DFT-HSE06 run on LaRb3I6 [R3] finished: calculated band gap = 4.79 eV